r2SCAN+rVV10 gives a (100) slab of orthorhombic Ag2SnSe2S in Cmc21 an E_vac − E_VBM of 5.57 eV.
r2SCAN gives tetragonal La4Sn2O in I4/mmm a calculated electronic band gap of 0.00 eV.
r2SCAN gives tetragonal ScNi2Si2 in I4/mmm a ρph(300 K) along the best-conducting direction (r2SCAN, SOC-corrected where applicable) of 11.01 μΩ-cm.
PBEsol gives tetragonal Fe3Pt4Cu in P4/mmm a phonon-limited resistivity along the most conductive direction at 300 K of 4.52 μΩ-cm, an average current spin polarisation with electron–phonon scattering alone of 89 %, a magnitude of the mean spin polarization P of the phonon-limited conductivity of 89 % and a maximum spin polarization of the phonon-limited current over all directions of 91 %.
PBE0 predicts that rhombohedral Tl2O3 in R-3c has a calculated electronic band gap of 0.62 eV. Experiment gives Tl2O3 (avicennite, Ia-3) a band gap of 1.6 eV.
AMSET without the carriers' screening of phonons (r2SCAN's bands fitted to HSE06's, with spin-orbit coupling) predicts that zinc-blende GaP in F-43m has a fraction of hole scattering due to polar phonons in the pure crystal at 600 K of 86 %, an AMSET p-type PF_best/PF_worst at 600 K and the optimal doping for the best axis of 1.0, a p-type PF_max (AMSET, best axis, 600 K) of 51.1 μW/(cm K²), an AMSET electrical conductivity at 600 K for a hole concentration of 10¹⁹ cm⁻³ of 82 S/cm and a hole mobility at p = 10¹⁹ cm⁻³ and 600 K (AMSET) of 51 cm² V⁻¹ s⁻¹.
r2SCAN predicts that a (110) slab of tetragonal Nb3Si has an E_vac − EF of 3.66 eV.
Boltzmann equation in the hybrid HSE06 gives tetragonal PtSeO4 in P42/m an off-diagonal share of the lattice thermal conductivity at 300 K in an HSE06 BTE calculation of 1.23 %, a lattice thermal conductivity anisotropy ratio κ_max/κ_min at 300 K (BTE, HSE06) of 1.13, a lattice contribution to the thermal conductivity at 300 K, minimized over direction (Boltzmann equation, HSE06 hybrid functional) of 14.83 W m-1 K-1, a mean relative phonon linewidth at 300 K (HSE06) of 1.3 % and an average lattice thermal conductivity at 300 K (HSE06) of 15.46 W m-1 K-1.